With LDA, we obtain for a Cu-on-Ge substitution in L12 Mn3Ge (site fraction 1/8) a density of electronic states g(E) within roughly 0.4 eV on either side of the Fermi level of 1.614 states/eV per atom, a spin polarization near E_F of 8.56 %, a total spin magnetic moment of the cell of 50.65 μ_B and a largest local spin magnetic moment μ_spin of 2.095 μ_B.
With HSEsol, we obtain for NbS (space group P3m1) a density of electronic states g(E) within roughly 0.4 eV on either side of the Fermi level of 0.467 states/eV per atom.
With WC, we obtain for ZrTiZnGa (space group I-4m2) a density of electronic states g(E) within roughly 0.4 eV on either side of the Fermi level of 0.784 states/eV per atom.
With r²SCAN+D3(BJ), we obtain for a neutral Se vacancy defect (6-fold site) in Zr5P2Se4 (space group C2/m) (33-atom supercell) a density of electronic states g(E) within roughly 0.4 eV on either side of the Fermi level of 0.422 states/eV per atom.
Calculations on a Pb-on-Al substitution (11-fold site) in Al5PtMg (space group P4/mmm) (site fraction 1/20) with PBEsol yield a density of electronic states g(E) within roughly 0.4 eV on either side of the Fermi level of 0.344 states/eV per atom.
Calculations on Ag substituting for Zn in Ca2ZnGa4Al3 (space group P-4m2) (1 in 4) with WC yield a density of electronic states g(E) within roughly 0.4 eV on either side of the Fermi level of 0.230 states/eV per atom.
Calculations on a neutral Sn interstitial in CoSn8 (space group P31m) (27-atom cell) with PBEsol yield a density of electronic states g(E) within roughly 0.4 eV on either side of the Fermi level of 0.462 states/eV per atom.
With LDA, we obtain for a La-on-Ba substitution (site 2 of 2) in 6H-FeBaO3 (site fraction 1/6) a density of electronic states g(E) within roughly 0.4 eV on either side of the Fermi level of 0.328 states/eV per atom, a spin polarization near E_F of -60.63 %, a total spin magnetic moment of the cell of 19.04 μ_B and a largest local spin magnetic moment μ_spin of 3.406 μ_B.
With r²SCAN+SOC, we obtain for InZrSc (space group P6_3/mmc) a density of electronic states g(E) within roughly 0.4 eV on either side of the Fermi level of 1.137 states/eV per atom.
With HSE06, we obtain for a neutral B interstitial in TiHf5N6 (space group R32) (48-atom supercell) a density of electronic states g(E) within roughly 0.4 eV on either side of the Fermi level of 0.221 states/eV per atom.
Calculations on Ga6Zr10C (space group P-31m) with HISS yield a density of electronic states g(E) within roughly 0.4 eV on either side of the Fermi level of 0.546 states/eV per atom.
Calculations on Ti8SnGeN4O2 (space group Imm2) with OFR2 yield a density of electronic states g(E) within roughly 0.4 eV on either side of the Fermi level of 0.515 states/eV per atom.
With r2SCAN, we obtain for a neutral Ti vacancy defect (next to 7 Rh and 1 Ti) in Rh3Ti4 (space group R-3) (28-atom supercell) a density of electronic states g(E) within roughly 0.4 eV on either side of the Fermi level of 0.956 states/eV per atom.
Calculations on CdHg2Ti (space group P4/mmm) with r2SCAN yield a density of electronic states g(E) within roughly 0.4 eV on either side of the Fermi level of 0.576 states/eV per atom, a spin polarization near E_F of -6.80 % and a largest local spin magnetic moment μ_spin of 1.380 μ_B.
With AM05, we obtain for a Zn-on-Ag substitution (next to 3 Ag, 12 Au and 1 Sr) in Ag3Au8Sr (space group Cm) (site fraction 1/9) a density of electronic states g(E) within roughly 0.4 eV on either side of the Fermi level of 0.256 states/eV per atom.
With HSE06+D3(BJ), we obtain for Sn2TaS3Se3 (space group P3m1) a density of electronic states g(E) within roughly 0.4 eV on either side of the Fermi level of 0.192 states/eV per atom.